First-principles data

cubic antiperovskite Ca3GeO / DFT (r2SCAN) / formation energy per atom: -1.7 eV per atom
B6 Ba1 (Pm-3m) / DFT (r2SCAN) / formation energy per atom: -0.5 eV per atom [expt.: formation enthalpy -79.6 kcal/mol (298 K)]
As4 Ge1 S8 (F-43m) / DFT (r2SCAN) / formation energy per atom: -0.1 eV per atom
Cr1 Lu1 O4 (I4122) / r2SCAN+U / formation energy per atom: -2.8 eV per atom